Computed values

crystal, space group, case, theory, remark, defect formation energy [eV]
Ti3NbC2N2, Cmmm, "neutral C vacancy, 32-atom cell, from the pure elements", PBEsol, -, 0.53
NiAu5Cu6, Cmmm, "neutral Au vacancy defect (site 3 of 3), supercell size: 36 atoms, reference: pure elements", PBEsol, -, 1.19
La2Ag2SiSn, P3m1, "neutral Si vacancy, 24-atom cell, from the pure elements", PBEsol, "doubtful: the cells may differ in a second way, such as a distortion that only some of them made, so their differences needn't come from the stated change", 2.33
2H-AgNiO2, P63/mmc, "neutral O vacancy defect, supercell size: 32 atoms, reference: pure elements", r²SCAN+rVV10, doubtful: it includes the strain energy of another functional's geometry, 2.29